First-principles data

* Bi3SbS6, 2D sheet: PBE0@PBE (remark: doubtful) conduction band minimum below the vacuum level 3.80 eV
* 3C-SiC(110) slab, 6.1 Å thick hydrogen-passivated film: DFT-LDA conduction band minimum below the vacuum level 2.96 eV
* Pb5Se2Te3 (C2/m), (010) surface, 6.3 Å film: revPBE conduction band minimum below the vacuum level 3.11 eV
* Sr2Ca2Bi2O (Imm2), (100) surface, 4.8 Å film: DFT (PBEsol) conduction band minimum below the vacuum level 2.04 eV
* LiGaS2 (Pna21), (100) surface, 16.4 Å film: PBE0@PBE conduction band minimum below the vacuum level 2.84 eV
* BaCd2Sb2(11-20) slab (P-3m1, no. 164), 9.7 Å slab: PBE+D4 conduction band minimum below the vacuum level 3.11 eV
* hexagonal CsMgCl3(11-20) slab, 11.2 Å slab: HSE06@PBE conduction band minimum below the vacuum level 1.94 eV
* alpha-ZnP2 (P43212), (001) surface, 18.4 Å film: HSE06@PBE conduction band minimum below the vacuum level 3.34 eV
* Hf2ZrS2Se4 (Cm), sheet, 2 layers: r²SCAN+rVV10 (remark: doubtful) conduction band minimum below the vacuum level 5.10 eV
* K4HfCS6(010) slab (Imm2, no. 44), 11.3 Å slab: r2SCAN meta-GGA conduction band minimum below the vacuum level 3.02 eV
* anatase TiO2(110) slab (I41/amd, no. 141), 12.0 Å slab: r²SCAN+rVV10 conduction band minimum below the vacuum level 4.41 eV [expt.: TiO2 (anatase, I41/amd): electron affinity 3.9 eV]
* AgInS2 (Pna21), (010) surface, 4.1 Å film: r2SCAN meta-GGA conduction band minimum below the vacuum level 3.84 eV
* Cd2SeTe(11-20) slab (R3m, no. 160), 11.1 Å slab: MS2 conduction band minimum below the vacuum level 4.08 eV
* CrBr3, 2D sheet: HSE06 hybrid DFT conduction band minimum below the vacuum level 4.59 eV
* LiInAsCl(11-20) slab (R3m, no. 160), 8.4 Å slab: PBE+D4 conduction band minimum below the vacuum level 3.56 eV
* monoclinic GeAs, 2D sheet, 1 ML: HSE06@PBE conduction band minimum below the vacuum level 3.40 eV
* CdS, (110)-oriented film, about 15 Å thick, with tellurium in place of the outermost sulfur: DFT (PBE) conduction band minimum below the vacuum level 4.31 eV
* Hf2ZrS3Se3, 2D sheet: DFT (PBEsol) conduction band minimum below the vacuum level 5.16 eV
* Bi2InSbTe6, 2D sheet: DFT (PBE) (remark: doubtful) conduction band minimum below the vacuum level 4.70 eV
* CuV2O6(100) slab (P-1, no. 2), 13.8 Å slab: DFT (PBEsol) conduction band minimum below the vacuum level 6.26 eV
* SnGeRhVTe6, 2D sheet: r2SCAN meta-GGA (remark: doubtful) conduction band minimum below the vacuum level 4.75 eV
* 3R-MoSSe (R3m, no. 160), 2D sheet, 1 ML: rev-vdW-DF2 (remark: doubtful) conduction band minimum below the vacuum level 3.80 eV
* ZrTiN2Cl2 (P2/m, no. 10), 2D sheet, number of layers: 2: HSEsol conduction band minimum below the vacuum level 5.29 eV
* BaAg2SnSe4(001) slab (I222, no. 23), 12.9 Å slab: HSE06@PBE conduction band minimum below the vacuum level 4.04 eV